Compound, Symmetry, Theory, Magnetic moment per atom [μB/atom]
Fe4Co4SiGe3, Pm, r2SCAN meta-GGA, 1.23